Computed values

According to GGA-PBEsol, a sheet of AuCoF6 (space group P-1, no. 2) (1-layer) has an EA of 7.28 eV.
At the GGA-PBEsol level, Ti4TaRu (space group C2/m, no. 12) shows a bulk modulus B of 161 GPa.
At the r²SCAN level, a neutral Si vacancy (V(Si)) (site 4 of 6) in Ge4Si3 (space group Cm, no. 8) (42-site supercell) shows a calculated highest occupied to lowest unoccupied eigenvalue gap of 0.000 eV.
According to LAK, As substituting for S in MgZn3S4 (space group P-43m) (1 in 16) has a total magnetization of the cell of 1 μB and a highest spin moment of any atom of 0.337 μB.
At the r2SCAN+SOC level, the (100) facet of CsCdInP2 (space group C2/m, no. 12) (13.7 Å thick) shows a VBM depth below vacuum of 3.70 eV.
At the r²SCAN level, Ga4B2P4SbAs (space group C222, no. 21) shows a formation enthalpy of -0.14 eV per atom.
According to HSE, CsRbTlSb (space group Imm2, no. 44) has a formation enthalpy of -0.36 eV per atom.
According to r2SCAN+SOC, the (11-20) facet of KLaSSe (space group R3m, no. 160) (10.8 Å thick) has a VBM depth below vacuum of 4.46 eV.
At the r2SCAN+rVV10 level, the (001) facet of inverse trirutile Cr2TeO6 (4.6 Å thick) (remark: doubtful: it includes the strain energy of another functional's geometry) shows a surface energy of 2.33 J m⁻².
At the EV93 level, Pb incorporated on the Ag sublattice (Pb(Ag)) in YAgAl4Ge2 (space group R-3m, no. 166) (1 of 4 replaced) shows a mean density of states in a window of roughly ±0.4 eV centred on EF of 0.336 states/eV per atom.
At the r²SCAN level, Y5Bi4S (space group I4/m) shows a mean atomic volume of 29.5 Å^3/atom.
At the GGA-PBEsol level, the (001) facet of Ni6AuZn5 (space group P2/m, no. 10) (12.5 Å thick) (remark: doubtful: the cells may differ in a second way, such as a distortion that only some of them made, so their differences needn't come from the stated change) shows a mean density of states in a window of roughly ±0.2 eV centred on EF of 0.473 states/eV per atom.